Compound & System & Functional & Remark & Result \\
\hline
low-density a-InGaZnO4 model with ρ = 5.53 g·cm⁻³ & O atom (bonded to 1 In, 2 Ga and 1 Zn; 2.93 Å from the defect) at an O vacancy holding two H (charge 0; as two H on metals; the missing O was bonded to 1 In and 2 Ga; nearest metals Ga at 1.6 Å, In at 2.2 Å, Ga at 2.5 Å, Zn at 2.9 Å and Ga at 3.6 Å) & r²SCAN & such values missed their lab check; a learned potential made the glass & ¹⁷O quadrupole coupling constant (C_Q) 2.40 MHz; quadrupole asymmetry parameter η 0.47 \\
amorphous In-Ga-Zn-O (In:Ga:Zn = 4:2:3) & O atom (bonded to 3 In; 3.98 Å from the defect) at an O vacancy holding one H (charge +1; as H on metal; the missing O was bonded to 3 In; nearest metals In at 2.1 Å, In at 2.2 Å, In at 2.4 Å, In at 3.1 Å and In at 3.2 Å) & LAK on r2SCAN geometries & such values missed their lab check; a learned potential made the glass & ¹⁷O quadrupole coupling constant (C_Q) 4.05 MHz \\
amorphous In-Ga-Zn-O (In:Ga:Zn = 2:2:1) & O atom (bonded to 2 In and 1 Ga at 1.87 to 2.15 Å), quenched structure 2, no defects & r2SCAN with semicore states & such values missed their lab check; a learned potential made the glass & ¹⁷O quadrupole coupling constant (C_Q) 6.17 MHz \\
amorphous In-Ga-O with In:Ga = 1:1 & O atom (bonded to 3 In and 1 Ga; 3.22 Å from the defect) at an O vacancy (charge 0; the missing O was bonded to 3 In; nearest metals In at 1.7 Å, In at 1.9 Å, In at 2.6 Å, Ga at 3.4 Å and Ga at 3.5 Å) & LAK on r2SCAN geometries & such values missed their lab check; a learned potential made the glass & ¹⁷O quadrupole coupling constant (C_Q) 0.98 MHz \\
amorphous In-Ga-Zn-O (In:Ga:Zn = 1:3:2) & O atom (bonded to 1 In and 2 Ga; 3.23 Å from the defect) at an O vacancy holding two H (charge +2; as one H on metal and a hydroxyl; the missing O was bonded to 2 Ga and 1 Zn; nearest metals Ga at 1.7 Å, Zn at 1.9 Å, Ga at 2.5 Å, Ga at 3.1 Å and In at 3.5 Å) & LAK on r2SCAN geometries & such values missed their lab check; a learned potential made the glass & ¹⁷O quadrupole coupling constant (C_Q) 4.41 MHz \\
amorphous In-Ga-Zn-O (In:Ga:Zn = 1:2:1) & O atom (bonded to 2 In and 2 Zn; 3.00 Å from the defect) at an O vacancy (charge 0; the missing O was bonded to 3 In and 1 Ga; nearest metals In at 1.3 Å, Ga at 2.0 Å, In at 2.4 Å, In at 2.5 Å and Zn at 3.1 Å) & r²SCAN & such values missed their lab check; a learned potential made the glass & ¹⁷O quadrupole coupling constant (C_Q) -1.95 MHz; quadrupole asymmetry parameter η 0.52 \\
amorphous In-Ga-Zn oxide (In:Ga:Zn = 1:1:2) & O atom (neighbours Ga at 1.89 Å (which has 3 O), Zn at 1.98 Å (4 O), Zn at 2.07 Å (4 O), In at 2.27 Å (6 O); 2.43 Å from the defect) at an O vacancy (charge 0; the missing O was bonded to 2 Ga and 1 Zn; nearest metals Ga at 1.4 Å, Ga at 1.4 Å, Zn at 2.1 Å, In at 3.1 Å and Zn at 3.2 Å) & HSE06 on r2SCAN geometries & such values missed their lab check; a learned potential made the glass & ¹⁷O quadrupole coupling constant (C_Q) -2.63 MHz; quadrupole asymmetry parameter η 0.85 \\
amorphous In-Ga-Zn oxide (In:Ga:Zn = 3:1:1) & O atom (bonded to 2 In, 1 Ga and 1 Zn at 1.88 to 2.28 Å) (the lower in coupling of 2 such), defect-free, quenched sample 2 & HSE06 on r2SCAN geometries & such values missed their lab check; a learned potential made the glass & ¹⁷O quadrupole coupling constant (C_Q) -3.03 MHz \\
amorphous form of Ga2O3 & O atom (bonded to 3 Ga; 3.08 Å from the defect) at interstitial H (charge +1; as a hydroxyl; nearest metals Ga at 2.4 Å, Ga at 2.5 Å, Ga at 2.6 Å, Ga at 2.7 Å and Ga at 3.2 Å) & r²SCAN & such values missed their lab check; a learned potential made the glass & ¹⁷O quadrupole coupling constant (C_Q) 5.90 MHz; quadrupole asymmetry parameter η 0.12 \\
amorphous In-Ga-Zn-O (In:Ga:Zn = 2:1:2) & O atom (bonded to 2 In, 1 Ga and 1 Zn; 3.27 Å from the defect) at an O vacancy (charge +2; the missing O was bonded to 3 In and 1 Zn; nearest metals In at 2.1 Å, Zn at 2.1 Å, In at 2.3 Å, In at 2.7 Å and In at 3.3 Å) & HSE06 on r2SCAN geometries & such values missed their lab check; a learned potential made the glass; the sign means little, as η is near 1 & ¹⁷O quadrupole coupling constant (C_Q) -1.46 MHz \\
amorphous In-Zn oxide (In:Zn = 1:3) & O atom (bonded to 2 In and 2 Zn; 2.77 Å from the defect) at an O vacancy holding two H (charge +2; as one H on metal and a hydroxyl; the missing O was bonded to 2 In and 2 Zn; nearest metals Zn at 1.8 Å, Zn at 2.3 Å, In at 2.5 Å, In at 2.6 Å and Zn at 2.8 Å) & r²SCAN & such values missed their lab check; a learned potential made the glass & ¹⁷O quadrupole coupling constant (C_Q) 4.08 MHz; quadrupole asymmetry parameter η 0.36 \\
amorphous In-Ga-Zn oxide (In:Ga:Zn = 5:1:3) & O atom (bonded to 4 In; 3.91 Å from the defect) at an O vacancy holding two H (charge 0; as two H on metals; the missing O was bonded to 3 In and 1 Ga; nearest metals Ga at 1.9 Å, In at 2.3 Å, In at 2.3 Å, In at 2.4 Å and In at 3.5 Å) & r²SCAN & such values missed their lab check; a learned potential made the glass & ¹⁷O quadrupole coupling constant (C_Q) 2.48 MHz; quadrupole asymmetry parameter η 0.56 \\
amorphous In-Ga-Zn oxide (In:Ga:Zn = 5:1:6) & O atom (bonded to 4 Zn; 3.03 Å from the defect) at interstitial H (charge -1; as H on metal; nearest metals Ga at 1.6 Å, Ga at 2.4 Å, Zn at 2.4 Å, Zn at 2.9 Å and In at 3.2 Å) & HSE06 on r2SCAN geometries & such values missed their lab check; a learned potential made the glass; usually not the lowest form at this charge & ¹⁷O quadrupole coupling constant (C_Q) 4.89 MHz \\
amorphous In-Ga-Zn-O (In:Ga:Zn = 3:1:2) & O atom (bonded to 3 In; 3.17 Å from the defect) at an O vacancy holding one H (charge +1; as H on metal; the missing O was bonded to 2 In and 1 Ga; nearest metals In at 2.0 Å, In at 2.4 Å, Ga at 2.4 Å, Ga at 3.2 Å and Zn at 3.5 Å) & LAK on r2SCAN geometries & such values missed their lab check; a learned potential made the glass & ¹⁷O quadrupole coupling constant (C_Q) 5.56 MHz \\
amorphous Ga-Zn oxide (Ga:Zn = 5:1) & O atom (bonded to 2 Ga and 1 Zn; 3.90 Å from the defect) at an O vacancy holding one H (charge +1; as H on metal; the missing O was bonded to 3 Ga; nearest metals Ga at 1.8 Å, Ga at 2.2 Å, Ga at 2.4 Å, Ga at 3.3 Å and Ga at 3.5 Å) & LAK on r2SCAN geometries & such values missed their lab check; a learned potential made the glass; the sign means little, as η is near 1 & ¹⁷O quadrupole coupling constant (C_Q) -4.75 MHz \\
amorphous In-Ga oxide (In:Ga = 3:1) & O atom (bonded to 1 In and 2 Ga; 3.00 Å from the defect) at an O vacancy holding one H (charge -1; as H on metal; the missing O was bonded to 1 In and 2 Ga; nearest metals Ga at 1.7 Å, Ga at 1.9 Å, In at 2.0 Å, In at 3.2 Å and Ga at 3.2 Å) & LAK on r2SCAN geometries & such values missed their lab check; a learned potential made the glass; it may ionize in a larger cell; metals trap two of the electrons, and in HSE06 such forms are almost never as stable as charge +1 & ¹⁷O quadrupole coupling constant (C_Q) 4.19 MHz \\